DFT results

1. ordered Ba1.5Sr0.5H3Br [Cm]: WC (remark: doubtful: it includes the strain energy of another functional's geometry) excess enthalpy over a mechanical mixture of P-3m1 Ba2H3Br and P-3m1 Sr2H3Br 5.382 meV atom⁻¹